formula	space group	system	functional	remark	work function [eV]	experimental value
RuCoNi	P3m1, no. 156	(11$\bar{2}$0) surface, 5.1 Å thick	DFT (PBEsol)	-	4.6	-
HfTiSi$_{2}$	P2$_{1}$/m, no. 11	(010) surface, 9.2 Å thick	DFT (PBE)	-	3.8	-
ZrSeS$_{2}$	-	Ta substituting for Zr (next to 4 S and 4 Se) in a sheet, 1-in-8 replacement	LAK	doubtful	4.9	-
NiAs-type VP	P6$_{3}$/mmc, no. 194	(10$\bar{1}$0) surface, 5.4 Å thick	DFT (PBEsol)	-	4.9	-
ZrN	P63/mmc	(10-10) surface, 5.5 Å film	DFT (PBE)	-	2.7	ZrN (Fm-3m): work function 3.9 eV
CuGaAl	-	(110) film, about 8 Å thick, with In for the outermost Al	DFT (PBEsol)	-	4.5	-
NbVP2	Imm2	(010) surface, 9.9 Å film	DFT (PBE)	-	4.7	-
CaAl$_{2}$Ge$_{2}$	P$\bar{3}$m1, no. 164	(10$\bar{1}$1) surface, 9.7 Å thick	DFT (PBE)	-	4.2	-